Simulation summary

Crystal	Symmetry	Method	Shear modulus [GPa]	Young's modulus [GPa]
AsMnTi6	#200	DFT-r2SCAN	48	126